Calculated properties

[HSE06] Rb2PbSn [C2/c, monoclinic]: calculated E_g^dir = 1.12 eV
[r2SCAN+rVV10] CoGeNS2 [P63/mmc]: atomic volume = 13.7 Å^3/atom